(011)-oriented LaSiTe3 surface (space group P2_1/c, #14) | DFT-r2SCAN | surface energy: 0.29 J/m2
Mg2ZnTe3 (space group Cc), (010) surface | DFT-r2SCAN | surface energy: 0.34 J/m2
TeSe4I (space group C2/m), (001) surface | r²SCAN+rVV10 | surface energy: 0.15 J/m2
(0001)-oriented GaNiZr surface (space group P-62m, #189), spin polarisation off | DFT-r2SCAN | surface energy: 2.14 J/m2
(11-20)-oriented GaRuHf surface (space group P-62m, #189) | DFT-PBEsol | surface energy: 2.41 J/m2
(0001)-oriented Y3RbS4 surface (space group R-3m, #166) | DFT-r2SCAN | surface energy: 0.46 J/m2
(001)-oriented TlIrHf4 surface (space group P4/mmm, #123) | r²SCAN+rVV10 | surface energy: 1.55 J/m2
(201)-oriented Pd4Rh2Nd2B surface (space group P4/mmm, #123) | DFT-r2SCAN | surface energy: 1.79 J/m2
(11-20)-oriented Al2ZnO4 surface (space group R-3, #148) | DFT-r2SCAN | surface energy: 1.36 J/m2
(11-20)-oriented LiNbO3-type TiNiO3 surface | r²SCAN+U | surface energy: 1.56 J/m2
Sr3MgSi8 (space group R32), (21-31) surface | DFT-r2SCAN | surface energy: 0.68 J/m2
(20-21)-oriented Mg2CaAs2 surface (space group P-3m1, #164) | r²SCAN+rVV10 | surface energy: 0.92 J/m2